Calculated properties

Compound, Space group, Theory, "Bandgap (r2SCAN, SOC included) [eV]", expt.
BaMoO4, P21/m, r2SCAN + SOC, 4.50, "BaMoO4 (scheelite, I41/a): optical gap = 4.47 eV (powder, ball-milled 30 min at 850 rpm, crystallite size 27 nm, UV-Vis absorption)"